First-principles data

When F$_{5}$FeGa (No. 12) is calculated with r2SCAN+U, the V/N is 12.5 Å3/atom.
We ran r2SCAN+rVV10 on Cs$_{5}$H$_{6}$Rb (No. 12) and found that its V/N is 30.3 Å3/atom.
When NaYbGeO4 (Pnma) is calculated with r2SCAN meta-GGA, the V/N is 13.4 Å3/atom.
When ScZrGe2 (P2/c) is calculated with r2SCAN meta-GGA, the V/N is 18.9 Å3/atom.
We ran r2SCAN meta-GGA on Al$_{4}$AmGd$_{3}$O$_{12}$ (No. 6) and found that its V/N is 10.4 Å3/atom.
We ran r2SCAN meta-GGA on Co$_{4}$InTi$_{3}$ (No. 123) and found that its V/N is 13.7 Å3/atom.
When GaIrSrZn (No. 160) is calculated with r2SCAN meta-GGA, the V/N is 22.3 Å3/atom.
We ran r2SCAN meta-GGA on Fe2Pd6Sb (Fmmm) and found that its V/N is 15.2 Å3/atom.